At the HSE06+D3(BJ) level, an isolated sheet of Pt3V2S3Se7 in Cm, no. 8 (2 layers thick) shows a calculated band gap E_g of 0.89 eV. According to HSE06, a neutral copper interstitial in BiCu6O8 in Fm-3m, no. 225 (relative to the pure elements, supercell of 30 atoms) (remark: doubtful: it includes the strain energy of another functional's geometry) has a formation energy of 2.02 eV. According to PBEsol, a neutral Se vacancy in GeSeTe in C2 (36-atom cell) has a mean radial displacement of the defect's first coordination shell (positive outward) of -0.465 angstrom and a largest displacement of a host atom of 0.570 angstrom. At the r²SCAN+rVV10+SOC level, zinc substituting for magnesium in Sn2Mg2Ca2Ba in R-3m, no. 166 (1 in every 8 substituted) shows a density of states N(E) averaged over approximately E_F ± 0.4 eV of 0.205 states/eV per atom.